DFT results

Formula; Symmetry; Case; Functional; Result
Sc2Sn2O7; P21/m; -; r²SCAN+rVV10; average volume per atom 13.3 Å³/atom
ZnCa2F6; P-31m; -; r²SCAN+rVV10; average volume per atom 13.4 Å³/atom
CdIn2SiSb4; I-42m; -; HSE06+D3; net spin moment 0.00 μ_B/atom
Ta3SiC2; P63/mmc; C_i center; r²SCAN; "E_bind (single C interstitial) 0.07 eV; volume occupied by a single inserted C atom 6.4 Å³; change in the cell's net magnetic moment due to a single carbon interstitial 0.00 Bohr magnetons"
Y27LiB53; P-6m2; -; PBEsol; "ρ_calc 5.12 g/cm3; energy relative to competing phases 27 meV/atom; DOS at the Fermi level 0.37 per eV per atom"
Ti16Sn3VO40; P1; -; r²SCAN; average volume per atom 10.7 Å³/atom
TaZn4Cd11Te16; Cm; -; r²SCAN+rVV10; "G-modulus 14 GPa; Young's modulus (Y) 38 GPa"
ordered Ba0.5Ca0.5Sb2; Pm; (010) facet; r²SCAN+rVV10; surface formation energy 0.65 J m-2
Ni3Ca2Si2; Pmma; (001) facet; the study of adsorption in HSE06+D4 (starting from r²SCAN's structures); "adsorption energy of hydrogen from HSE06 with the D4 dispersion correction -0.81 eV; E_ads of CO (HSE06+D4) -1.22 eV; E_ads(H) − E_ads(CO) (HSE06+D4) 0.42 eV"
Nb2CdBa3O9; P-3m1; -; DD-RSH-CAM with spin-orbit coupling; theoretical E_gap 5.55 eV
Ag5LaBa2S6; C2/m; -; r²SCAN+rVV10; bulk elastic modulus 59 GPa
InAg4Mg3; R-3m; (11-20) facet; r²SCAN+rVV10; surface formation energy 1.04 J m-2